First-principles data

Task: estimate the DFT (r2SCAN) result for interstitial hydrogen in Pd₉Tl₂Pb intermetallic in I4mm.
Answer: interstitial hydrogen binding energy 0.35 eV, relaxation volume of one H interstitial 2.3 Å^3 and ΔM_tot of the cell on adding one H atom 0.00 μB